1. Co solutes at the symmetric Σ7 (21-30)[0001] tilt boundary in hcp Ru, substituting for Ru, 1.64 solute atoms per nm²: PBEsol + Landauer transport (remark: the same calculation in r2SCAN missed its lab check on pure metals' clean boundaries; what a magnetic solute adds depends strongly on the functional; the functionals differ on the solute's moment; may not be converged) spin-up specific resistance 1.13 fΩ m², spin-down resistance-area product 1.16 fΩ m²
2. CsCl-type RuAl(110)–O–CsCl-type RuAl(110) junction with 7.9 O atoms per nm², listed from the bottom up, close-packed rows parallel: PBEsol + Landauer transport (remark: the same calculation in r2SCAN missed its lab check on sharp joins of pure metals; an idealized interface; its magnetic state is unsure) spin-up specific resistance 3.77 fΩ m², spin-down resistance-area product 3.77 fΩ m²
3. Ni at the Σ5 (210)[001] symmetric tilt grain boundary in fcc Rh, substituting for Rh, 3.1 solute atoms per nm²: LDA + Landauer transport (remark: the same calculation in r2SCAN missed its lab check on pure metals' clean boundaries; what a magnetic solute adds depends strongly on the functional; the functionals differ on the solute's moment; may not be converged; its magnetic state is unsure) spin-up specific resistance 0.829 fΩ m², spin-down resistance-area product 0.829 fΩ m²
4. Mn_Al substitution at the Σ3 (111)[1-10] STGB in CsCl-type NiAl, 1.76 solute atoms per nm²: PBEsol + Landauer transport (remark: the same calculation in r2SCAN missed its lab check on pure metals' clean boundaries; what a magnetic solute adds depends strongly on the functional; may not be converged) spin-up specific resistance 1.42 fΩ m², spin-down resistance-area product 1.90 fΩ m²